Computed values

| Formula | Symmetry | System | Functional | Result |
|---|---|---|---|---|
| Ba2VPO7 | Cm | - | GW (G0W0@r2SCAN) | calculated largest eigenvalue gap in the neighborhood of the Fermi level 6.620 eV; calculated gap between the highest occupied and lowest unoccupied levels 6.620 eV |
| ZrSn2Se6 (zirconium tin selenide) | P-31m | sheet, layer count 1 | r2SCAN+D3(BJ) | E_vac − E_CBM 5.8 eV |
| Mg-Pd-Au compound Mg2PdAu8 | C2/m | - | PBEsol | volume per atom 17 Å^3/atom |
| CsKS (cesium potassium sulfide) | Pnma | - | MN12-SX | calculated E_gap 2.8 eV |
| Cu5Si2S7 | P1 | point defect As_Si, 1/4 substitution | PBEsol | average DOS within approximately ±0.4 eV of the Fermi level 0.369 states/eV per atom |
| WSTe | - | sheet | PBEsol | E_vac − E_CBM 3.7 eV |
| Ba-Au-Sn-Bi compound Ba2Au3Sn4Bi | P-4m2 | neutral point defect V_Ba, 30-atom host supercell | r2SCAN | mean outward relaxation of the nearest neighbours around the defect -0.214 Å |
| Ti-Ta-W compound Ti4TaW13 | Cm | dopants on mutually distant sites | r2SCAN | d_min(Ta–Ta) 4.434 Å |